First-principles data

Formula; Symmetry; Functional; Mean atomic volume [Å³ per atom]
IrSi₂; Fm3̄m, no. 225; PET-OMat-S (machine-learned potential); 15.6
VMoC₂; R3m, no. 160; HSE06; 9.5
Cs₂HgGeSe₄; I4̄, no. 82; r²SCAN; 34.8
MgCdZn₂O₄; I4̄m2, no. 119; GGA-PBEsol; 10.6